DFT results

The (1 1 0) surface of SrAu₄Cd₂ intermetallic (space group No. 139) (top layer a half-occupied layer of Au, then 2 Cd) was studied in DFT-r2SCAN, where its work function equals 4.34 eV. Sc₄GeTe₃(0 1 0) (space group No. 65) (top layer Sc, then 2 Te) was studied in DFT-r2SCAN, where its work function equals 3.26 eV.